Calculated properties

* Ta3W4 (space group I4/mmm): RPBE (remark: +0.29 eV on another face) adsorption energy of N less that of O by RPBE -0.592 eV